DFT results

| compound | symmetry | system | method | remark | result |
|---|---|---|---|---|---|
| Ti₂Pt₂GeSi | R3m, No. 160 | under biaxial strain of -3% in the (0001) plane, other dimensions fixed | optB88-vdW | - | computed E_gap 0.91 eV |
| TiTaMoAl | F4̄3m, No. 216 | - | DFT (LDA) | doubtful: the average over energy may be far from the value at the Fermi level itself, and can even change the other way | mean density of states in a window of roughly ±0.2 eV centred on E_F 0.366 states/eV per atom |
| AgCuCdSnS₄ | I4̄, No. 82 | - | DFT (r2SCAN) | without LO-TO splitting | highest phonon wavenumber at q = 0 (without LO–TO splitting) 335 cm-1 |
| Sn₂TeS₂ | C2/m, No. 12 | - | rVV10 | - | transverse sound velocity v_t of the polycrystalline aggregate 1.601 km/s; elastic Debye temperature θ_D 178.0 K |
| ordered Mg₀.₅Cd₀.₅O | R3̄m, No. 166 | under biaxial strain of +2% in the (0001) plane, other dimensions fixed | mBEEF | - | computed E_g (direct) 2.304 eV |
| HgSnSe | Cmme, No. 67 | under biaxial strain of +2% in the (001) plane, other dimensions fixed | r2SCAN+rVV10 | - | avg. NN distance r_NN 2.836 Å; shortest Hg–X distance (X in the first shell) 3.015 Å; d_max from Hg to its first coordination shell 3.523 Å |
| Zr₄CO₃ | Pm3̄m, No. 221 | - | MACE-MPA-0 (machine-learned potential) | - | elastic Debye temperature θ_D 492.4 K |
| Ir3NiSi2 | P-4m2 | - | r2SCAN+rVV10 | - | ΔE_f -0.53 eV/atom |
| MgPb2SnSe4 | C2/m | - | DFT (r2SCAN) | - | cell volume per atom 26.8 Å3/atom |
| Co₂SiGe₂ | P3̄m1, No. 164 | constrained to the Co₂GaGe₂ lattice | DFT (r2SCAN) | without LO-TO splitting | highest phonon wavenumber at q = 0 (without LO–TO splitting) 304 cm-1 |
| AuSeBr | P1̄, No. 2 | - | DD-RSH-CAM | - | computed E_gap 1.08 eV |
| YBiO₂I₂ | P4mm, No. 99 | under biaxial strain of +3% in the (001) plane, other dimensions fixed | GW (G0W0@r2SCAN) | - | computed E_g (direct) 3.374 eV |
| Sc₂HfAlN | P4/mmm, No. 123 | - | MS2 | - | mean density of states in a window of roughly ±0.2 eV centred on E_F 0.507 states/eV per atom |
| MgZn₃Hg₂S₅Se | Cm, No. 8 | - | LAK | doubtful: it includes the strain energy of another functional's geometry | ΔE_f -0.80 eV/atom |
| HfRhNiCu | Pmmm | +0.8% biaxial strain in the (001) plane | DFT (PBEsol) | without LO-TO splitting | highest phonon wavenumber at q = 0 (without LO–TO splitting) 241 cm-1 |
| LaCeIr₂Ga₆ | Amm2, No. 38 | - | hybrid DFT (HSE06) | doubtful: it includes the strain energy of another functional's geometry | ΔE_f -0.73 eV/atom |
| HfTaSnSe6 | P3m1 | - | vdW-DF-cx | - | ΔE_f -0.80 eV/atom |
| Mo₂Ge | P3̄1m, No. 162 | - | DFT (PBEsol) | - | cell volume per atom 18.1 Å3/atom |
| InAl₃N₂As₂ | Cm, No. 8 | - | DFT (PBEsol) | - | mean density of states in a window of roughly ±0.2 eV centred on E_F 0.138 states/eV per atom; modulus of rigidity (Hill average) 29.08 GPa; VRH Young's modulus 79.05 GPa; polycrystalline Poisson's ratio ν (Hill average) 0.359; empirically estimated Vickers hardness 4.390 GPa; polycrystalline longitudinal sound velocity 5.329 km/s |
| SnCl2 | C2/m | - | G0W0+BSE | - | refractive index n at 589 nm with electron-hole interaction 2.430 |
| Pt4S5Te3 | P3m1 | - | DFT (LDA) | - | mean density of states in a window of roughly ±0.4 eV centred on E_F 0.280 states/eV per atom |
| Ga₄P₂AsSb | P4̄m2, No. 115 | - | DFT (PBEsol) | - | lowest optical-branch frequency at the BZ center (negative for an imaginary mode) 53.92 cm-1; average κ_L at 300 K 22.61 W/mK; lattice thermal conductivity perpendicular to the c axis at 300 K 24.81 W/mK; c-axis lattice thermal conductivity at 300 K 18.21 W/mK; average κ_L at 300 K (isotopically pure) 23.13 W/mK |
| W5Mo | P4/mmm | on the lattice of Nb5Mo | DFT (r2SCAN) | - | mean density of states in a window of roughly ±0.2 eV centred on E_F 0.467 states/eV per atom |
| HfZrTi2Ni4Ge4 | Pm | - | vdW-DF3-opt2 | - | hole effective mass (harmonic mean over directions) 0.703 m_0; HfTiNi₂Ge₂–ZrTiNi₂Ge₂ mixing energy (R3m endmembers as reference) 0.099 meV/atom |